First-principles data

crystal  symmetry  experiment  theory  result
4H-aluminium nitride  -  AlN (4H, P63mc): band gap 5.9 eV (film, 298 K, approximate value, epitaxial layer on 4H-SiC, reflectance spectra)  r2SCAN+SOC  r2SCAN gap with the coupling 4.67 eV
MgCdGe<sub>2</sub>P<sub>4</sub>  I-4  -  HSE06  computed band gap 2.18 eV